Simulation summary

| Compound | Symmetry | Case | Functional | Result |
|---|---|---|---|---|
| RuGe2 | Cmce | +1% biaxial strain in the (001) plane | BLYP | average DOS within approximately ±0.4 eV of the Fermi level 0.695 states/eV per atom; strain energy per atom 1.471 meV per atom; ⟨σ∥⟩ (tension positive) 1.175 GPa |
| cubic GeSiO3 | Pm-3m | - | revPBE | calculated direct gap Eg,dir 2.582 eV |
| cubic In3GaBr3 | Pm-3m | - | DFT-PBE | atomic volume 31.4 Å3/atom |
| Be12Co | I4/mmm | -0.5% biaxial strain in the (001) plane | DFT-r2SCAN | average DOS within approximately ±0.4 eV of the Fermi level 0.155 states/eV per atom |